Simulation summary

When LaRhAuGa2 [P4/nmm] is calculated with optPBE-vdW, the calculated bandgap energy is 0.0 eV.
We ran rSCAN on ordered CdS0.6Se0.2Te0.2 [R3m] and found that its calculated bandgap energy is 0.0 eV.
When Ca2Ta2O7 [C2/m] is calculated with WC, the calculated bandgap energy is 4.5 eV.
We ran LDA on LaPt2Ga2 [P4/nmm] and found that its calculated bandgap energy is 0.0 eV.